YCsS$_{2}$ (R3m) was studied in DD-RSH-CAM, where its calculated bandgap equals 3.9 eV.
Within HSE06, AlHf$_{2}$N$_{3}$ (Immm) (constrained to the Hf$_{2}$ZrN$_{3}$ lattice) is found to have a density of states N(E) averaged over approximately E$_{F}$ ± 0.2 eV of 0.226 states/eV per atom.